PET-OMat-S (machine-learned potential) gives intermetallic Ta₄CuAu₂ (space group Cmmm, orthorhombic) (on the lattice of Ta4CuNi2) (remark: without LO-TO splitting) a highest Γ-point phonon frequency of 380 cm-1.
DFT-PBEsol predicts that TaAuPtNi (space group I-4m2) (remark: without LO-TO splitting) has a highest Γ-point phonon frequency of 190 cm-1.
MEAM (force field) predicts that intermetallic Fe₄Al₃ (space group I4/mmm, tetragonal) (remark: without LO-TO splitting) has a highest Γ-point phonon frequency of 358 cm-1.
hybrid DFT (HSE06) predicts that Si2CN4 (space group Aea2) (+2.4% uniaxial strain along [100], other dimensions held) (remark: without LO-TO splitting) has a highest Γ-point phonon frequency of 2333 cm-1.
DFT-PBEsol predicts that Sc₄Te₃SeS₃ (space group C2, monoclinic) (remark: without LO-TO splitting) has a highest Γ-point phonon frequency of 333 cm-1.
DFT-PBEsol predicts that Ba₂Cd₂O₂SeTe (space group P3m1, trigonal) (on the lattice of Ba2Zn2O2SeTe) (remark: without LO-TO splitting) has a highest Γ-point phonon frequency of 525 cm-1.
DFT (r2SCAN) gives GaPbIO6 (space group P312) (+1% biaxial strain in the (0001) plane, other dimensions held) (remark: without LO-TO splitting) a highest Γ-point phonon frequency of 684 cm-1.
DFT (r2SCAN) predicts that TiCrC₂ (titanium chromium carbide) (space group R3m, rhombohedral) (remark: without LO-TO splitting) has a highest Γ-point phonon frequency of 715 cm-1.
PET-OMat-S (machine-learned potential) gives intermetallic SrScZn₂Ga₂ (space group P3̄m1, trigonal) (remark: without LO-TO splitting) a highest Γ-point phonon frequency of 209 cm-1.
DFT (r2SCAN) predicts that RbKCaSnO₄ (space group P2/m, monoclinic) (+3% biaxial strain in the (001) plane, other dimensions held) (remark: without LO-TO splitting) has a highest Γ-point phonon frequency of 508 cm-1.
CHGNet 0.3.0 (machine-learned potential) predicts that CaCu5-type SrPt₅ (+2.4% biaxial strain in the (10-10) plane, other dimensions held) (remark: without LO-TO splitting) has a highest Γ-point phonon frequency of 143 cm-1.
MACE-MPA-0+D3(BJ) (machine-learned potential) predicts that In2Br4ICl (space group Cm) (remark: without LO-TO splitting) has a highest Γ-point phonon frequency of 231 cm-1.